Simulation summary

cubic indium(III) arsenide (InAs) (space group F-43m, #216), under [211] uniaxial tensile stress by r2SCAN meta-GGA -> transverse strain (along [01-1], at 15% tensile strain) -3.4 %, transverse strain (along [01-1], at 17.5% tensile strain) -3.7 %, transverse strain (along [01-1], at 20% tensile strain) -3.9 %, transverse strain (along [01-1], at 21.2% tensile strain) -3.9 %, transverse strain (along [01-1], at 22.5% tensile strain) -3.7 %
tetragonal niobium trialuminide (NbAl3) (space group I4/mmm, #139), D0₂₂, uniaxial tension along [001], other stresses relaxed by r2SCAN meta-GGA -> transverse strain (along [100], at 1% tensile strain) -0.1 %, transverse strain (along [100], at 2.5% tensile strain) -0.3 %, transverse strain (along [100], at 5% tensile strain) -0.5 %, transverse strain (along [100], at 7.5% tensile strain) -0.7 %, transverse strain (along [100], at 10% tensile strain) -0.9 %, transverse strain (along [100], at 12.5% tensile strain) -1.0 %
Mo3Al (space group Pm-3n), Cr3Si-type structure, in tension along [110], other stresses relaxed by r2SCAN meta-GGA -> transverse strain (perpendicular to the load and to [001], at 1% tensile strain) -0.4 %, transverse strain (perpendicular to the load and to [001], at 2.5% tensile strain) -0.9 %, transverse strain (perpendicular to the load and to [001], at 5% tensile strain) -1.8 %, transverse strain (perpendicular to the load and to [001], at 7.5% tensile strain) -2.6 %, transverse strain (perpendicular to the load and to [001], at 10% tensile strain) -3.3 %, transverse strain (perpendicular to the load and to [001], at 12.5% tensile strain) -4.1 %
cubic aluminium arsenide (AlAs) (space group F-43m, #216), constant hydrostatic P = 4 GPa, tension ∥ [100], other σ_ij relaxed, σ and ε referenced to the state under P alone by r2SCAN meta-GGA -> transverse strain (perpendicular to the load and to [010], at 15% tensile strain) -4.2 %, transverse strain (perpendicular to the load and to [010], at 17.5% tensile strain) -4.6 %, transverse strain (perpendicular to the load and to [010], at 20% tensile strain) -5.0 %, transverse strain (perpendicular to the load and to [010], at 22.5% tensile strain) -5.4 %, transverse strain (perpendicular to the load and to [010], at 25% tensile strain) -5.6 %
trigonal Pd2Al3 intermetallic (space group P-3m1, #164), D5₁₃ lattice, pulled along [2-1-10], other five stress components held at zero by r2SCAN meta-GGA -> transverse strain (perpendicular to the load and to [01-10], at 1% tensile strain) -0.2 %, transverse strain (perpendicular to the load and to [01-10], at 2.5% tensile strain) -0.5 %, transverse strain (perpendicular to the load and to [01-10], at 5% tensile strain) -1.0 %, transverse strain (perpendicular to the load and to [01-10], at 7.5% tensile strain) -1.3 %, transverse strain (perpendicular to the load and to [01-10], at 10% tensile strain) -1.6 %, transverse strain (perpendicular to the load and to [01-10], at 12.5% tensile strain) -1.9 %
Co (space group Fm-3m), in tension along [100], other stresses relaxed by DFT (PBEsol) (remark: past the first instability in PBEsol) -> transverse strain (perpendicular to the load and to [010], at 30% tensile strain) -5.8 %, transverse strain (perpendicular to the load and to [010], at 32.5% tensile strain) -6.1 %, transverse strain (perpendicular to the load and to [010], at 35% tensile strain) -6.4 %, transverse strain (perpendicular to the load and to [010], at 37.5% tensile strain) -6.6 %, transverse strain (perpendicular to the load and to [010], at 40% tensile strain) -6.7 %, transverse strain (perpendicular to the load and to [010], at 42.5% tensile strain) -6.9 %
trigonal trisilicon tetranitride (Si3N4) (space group P31c, #159), α-Si3N4-type, uniaxial tension along [0001], other stresses relaxed by r2SCAN meta-GGA -> transverse strain (along [1-100], at 1% tensile strain) -0.2 %, transverse strain (along [1-100], at 2.5% tensile strain) -0.5 %, transverse strain (along [1-100], at 5% tensile strain) -1.1 %, transverse strain (along [1-100], at 7.5% tensile strain) -1.6 %, transverse strain (along [1-100], at 10% tensile strain) -2.2 %, transverse strain (along [1-100], at 12.5% tensile strain) -2.7 %
P (space group Cmce), black-phosphorus-type structure, axes a < c < b, in tension along [001], other stresses relaxed by r²SCAN+rVV10 -> transverse strain (perpendicular to the load and to [100], at 1% tensile strain) 0.1 %, transverse strain (perpendicular to the load and to [100], at 2.5% tensile strain) 0.2 %, transverse strain (perpendicular to the load and to [100], at 5% tensile strain) 0.3 %, transverse strain (perpendicular to the load and to [100], at 7.5% tensile strain) 0.4 %, transverse strain (perpendicular to the load and to [100], at 10% tensile strain) 0.5 %, transverse strain (perpendicular to the load and to [100], at 12.5% tensile strain) 0.4 %
cubic BZO (BaZrO3) (space group Pm-3m, #221), cubic perovskite, [111] uniaxial-stress tensile loading, transverse and shear stresses relaxed by r2SCAN meta-GGA -> transverse strain (perpendicular to the load and to [1-10], at 1% tensile strain) -0.3 %, transverse strain (perpendicular to the load and to [1-10], at 2.5% tensile strain) -0.7 %, transverse strain (perpendicular to the load and to [1-10], at 5% tensile strain) -1.3 %
cubic elemental silver (Ag) (space group Fm-3m, #225), under [100] uniaxial tensile stress by r2SCAN meta-GGA (remark: past the first instability in r2SCAN) -> transverse strain (perpendicular to the load and to [010], at 27.5% tensile strain) -6.1 %, transverse strain (perpendicular to the load and to [010], at 30% tensile strain) -6.2 %, transverse strain (perpendicular to the load and to [010], at 32.5% tensile strain) -6.4 %, transverse strain (perpendicular to the load and to [010], at 35% tensile strain) -6.6 %, transverse strain (perpendicular to the load and to [010], at 37.5% tensile strain) -6.7 %, transverse strain (perpendicular to the load and to [010], at 40% tensile strain) -6.8 %
rhombohedral antimony tritelluride (Sb2Te3) (space group R-3m, #166), tetradymite structure, [10-10] tension, transverse and shear stresses relaxed by r²SCAN+rVV10 (remark: past the first instability in r2SCAN+rVV10) -> transverse strain (perpendicular to the load and to [-12-10], at 20% tensile strain) -12.3 %, transverse strain (perpendicular to the load and to [-12-10], at 22.5% tensile strain) -14.0 %, transverse strain (perpendicular to the load and to [-12-10], at 23.5% tensile strain) -14.3 %, transverse strain (perpendicular to the load and to [-12-10], at 25% tensile strain) -14.8 %, transverse strain (perpendicular to the load and to [-12-10], at 27.5% tensile strain) -15.4 %
rhombohedral lithium metatantalate (LiTaO3) (space group R3c, #161), LiNbO3-type, uniaxial tension along [10-11], other stress components relaxed by r2SCAN meta-GGA (remark: past the first instability in r2SCAN) -> transverse strain (perpendicular to the load and to [-12-10], at 10% tensile strain) -0.9 %